Simulation summary

As2Se3 (space group C2/m), Ag on As's site, on the 4i site with 6 Se neighbours at a mean 2.68 Å; r2SCAN+rVV10 (remark: this charge state isn't settled); minimum Ag–Se interatomic distance in charge state 0 2.65 Å; Ag off-site displacement, q = 0 0.10 Å